Computed values

When ScMoF<sub>6</sub> [Fm-3m] is calculated with r2SCAN meta-GGA, the formation energy is -3.42 eV/atom.

When La<sub>2</sub>CoN<sub>3</sub> [Immm] is calculated with r2SCAN meta-GGA, the bulk modulus is 154 GPa.

We ran r2SCAN meta-GGA on SrSnO [C2/m] and found that its volume is 23.7 Å³/atom.

When Eu<sub>2</sub>Y<sub>2</sub>Se<sub>5</sub> [Cmcm] is calculated with r2SCAN meta-GGA, the volume is 28.1 Å³/atom.